crystal & space group & case & functional & remark & result \\
\hline
iron interstitial in amorphous InGaZnO$_4$ & - & charge +3, mean over cells' lowest sites & DFT-r2SCAN & this method missed its lab check; a learned potential made the glass & nearest-neighbour distance from Fe 1.89 Å \\
iron interstitial in amorphous Si$_3$N$_4$ & - & charge -1, mean over cells' lowest sites & DFT-r2SCAN & this method missed its lab check; a learned potential made the glass; the guest binds to a flaw of the glass in some cells & nearest-neighbour distance from Fe 2.01 Å \\
GaSb & F$\bar{4}$3m, cubic & Fe_Ga at the Sb core of the 30° Shockley partial dislocation, Burgers vector 1/6⟨112⟩, line along ⟨110⟩, glide plane (111), core structure: glide set, with its core atoms paired along the line, one defect per 17.3 Å of line & DFT-r2SCAN & - & shortest bond length of Fe at the dislocation core in the -1 charge state 2.63 Å; Loewdin partial charge of the iron atom at the dislocation core, for overall defect charge -1 0.86 e; m$_{Hirshfeld}$(Fe) at the dislocation core, q = -1 3.34 μB; core-centre distance of the minimum-energy site, charge -1 2.3 Å; excess Voronoi volume, in the undecorated dislocation core, of the lowest-energy site for defect charge -1 7.0 % \\